{"formula": "InAs (indium arsenide)", "case": "interstitial Cl (Cl_i)", "xc": "DD-RSH-CAM", "shortest Cl–As bond length, q = +1 [Å]": 2.46}